Simulation summary

At the r2SCAN+rVV10 level, trigonal Rb₃Y(BO₃)₂ (P3̄m1, No. 164) shows an elastic shear modulus of 18 GPa and a tensile modulus of 48 GPa.

At the r²SCAN level, triclinic PdIr₂F₉ (P1̄, No. 2) shows an elastic shear modulus of 25 GPa and a tensile modulus of 64 GPa.

At the r2SCAN+rVV10 level, triclinic Li₅Ti₈O₁₆ (P1, No. 1) shows an elastic shear modulus of 102 GPa and a tensile modulus of 254 GPa.

At the r2SCAN+U level, LiV4O10 (Pm) shows an elastic shear modulus of 31 GPa and a tensile modulus of 79 GPa.

At the r²SCAN level, A15 Ta₃Au shows an elastic shear modulus of 83 GPa and a tensile modulus of 220 GPa.

At the r²SCAN level, orthorhombic Co₂Ni (Pnma, No. 62) shows an elastic shear modulus of 98 GPa and a tensile modulus of 255 GPa.

At the r²SCAN level, hexagonal Zr₅Si₃B (P6₃/mcm, No. 193) shows an elastic shear modulus of 100 GPa and a tensile modulus of 242 GPa.

According to r2SCAN+rVV10, orthorhombic Ir₂S₃ (Pbcn, No. 60) has an elastic shear modulus of 108 GPa and a tensile modulus of 275 GPa.

According to r2SCAN+rVV10, Pb2Bi2Se5 (P-3m1) has an elastic shear modulus of 23 GPa and a tensile modulus of 58 GPa.

At the r²SCAN level, Zr3MnOs2 (P4/mmm) shows an elastic shear modulus of 76 GPa and a tensile modulus of 193 GPa.

At the r²SCAN level, trigonal Co₂GaGe₂ (P3̄m1, No. 164) shows an elastic shear modulus of 65 GPa and a tensile modulus of 171 GPa.

According to r2SCAN+rVV10, Sr2CuGaO3S (P4/nmm) has an elastic shear modulus of 61 GPa and a tensile modulus of 154 GPa.

According to r²SCAN, Mg2Au6Ga (P42/mnm) has an elastic shear modulus of 21 GPa and a tensile modulus of 60 GPa.

At the r2SCAN+rVV10 level, orthorhombic BaAg₂GeS₄ (I222, No. 23) shows an elastic shear modulus of 19 GPa and a tensile modulus of 51 GPa.

According to PBEsol, orthorhombic Sc₂HfN₃ (Immm, No. 71) has an elastic shear modulus of 183 GPa and a tensile modulus of 438 GPa.

According to r²SCAN, hexagonal ordered Ba₀.₅Ca₀.₅Cd₂ (P6/mmm, No. 191) has an elastic shear modulus of 11 GPa and a tensile modulus of 30 GPa.

According to r2SCAN+rVV10, tetragonal CdBeSe₂ (I4̄2d, No. 122) has an elastic shear modulus of 29 GPa and a tensile modulus of 77 GPa.

According to r2SCAN+rVV10, trigonal ScTe₂ (P3̄m1, No. 164) has an elastic shear modulus of 6 GPa and a tensile modulus of 16 GPa.

At the r2SCAN+rVV10 level, P (Pm-3m) shows an elastic shear modulus of 95 GPa and a tensile modulus of 227 GPa. In experiments on P (white, I-43m), the shear modulus is 1.77 GPa and the Young's modulus is 4.61 GPa.

At the PBEsol level, tetragonal Nb₅Ga₃ (I4/mcm, No. 140) shows an elastic shear modulus of 84 GPa and a tensile modulus of 219 GPa.

According to r²SCAN, cubic BaSrZrSnO₆ (F4̄3m, No. 216) has an elastic shear modulus of 99 GPa and a tensile modulus of 247 GPa.

According to r²SCAN, monoclinic BiScO₄ (P2/c, No. 13) has an elastic shear modulus of 69 GPa and a tensile modulus of 180 GPa.

According to PBEsol, orthorhombic MoCoB₂ (Pnma, No. 62) has an elastic shear modulus of 166 GPa and a tensile modulus of 424 GPa.

According to r2SCAN+rVV10, weberite Ca₂Sb₂O₇ has an elastic shear modulus of 98 GPa and a tensile modulus of 243 GPa.

At the r²SCAN level, orthorhombic ScPtGe (Pnma, No. 62) shows an elastic shear modulus of 54 GPa and a tensile modulus of 144 GPa.

According to r²SCAN, monoclinic MnFeGe₂ (P2₁, No. 4) has an elastic shear modulus of 51 GPa and a tensile modulus of 130 GPa.

According to r²SCAN, rhombohedral Zr₂Sb₃ (R3̄, No. 148) has an elastic shear modulus of 16 GPa and a tensile modulus of 42 GPa.

According to r²SCAN, Cu2SnTeSe2 (Imm2) has an elastic shear modulus of 25 GPa and a tensile modulus of 65 GPa.

According to r²SCAN, orthorhombic La₂CdO (Cmcm, No. 63) has an elastic shear modulus of 31 GPa and a tensile modulus of 81 GPa.

At the r2SCAN+rVV10 level, triclinic Tm₁₃In₂ (P1̄, No. 2) shows an elastic shear modulus of 25 GPa and a tensile modulus of 65 GPa.

At the r2SCAN+rVV10 level, Mg3Te2Se (Cc) shows an elastic shear modulus of 14 GPa and a tensile modulus of 39 GPa.

According to r2SCAN+rVV10, tetragonal Ta₈Tc (I4/mmm, No. 139) has an elastic shear modulus of 78 GPa and a tensile modulus of 209 GPa.